RPBE ΔSCF on r²SCAN+rVV10 geometries predicts that a Cl atom (bonded to W, and to 2 Co of the surface; one of 3 alike) of intact adsorbed WCl5 on bare Co(0001) (coverage 1.19 per nm²) (remark: not checked against measurements) has a Cl 2p3/2 binding energy shift relative to Cl bonded to H in gas-phase HCl (work function of the adsorbate-free surface added) of -3.55 eV. r²SCAN ΔSCF on r²SCAN+rVV10 geometries predicts that a Cl atom (in HCl; bonded to H, and to Zr of the surface; accepting an H bond from O, donating an H bond to O) of reacted SOCl2 (split into OS (on O and Zr), HCl (with H from the slab, on Zr) and Cl (on Zr)) on hydroxylated m-ZrO2(-111) slab with 4.5 bridge-bonded OH per nm² of surface (coverage 0.75 per nm²) (remark: not checked against measurements; other products may be lower) has a Cl 2p3/2 binding energy shift relative to Cl bonded to S in gas-phase SOCl2 of -1.51 eV, a Cl 2p3/2 CLS in the initial-state approximation, relative to Cl bonded to S in isolated SOCl2 molecules of -0.90 eV and a Cl 2p3/2 BE shift due to final-state effects, referenced to Cl bound to S in SOCl2 vapor of -0.61 eV.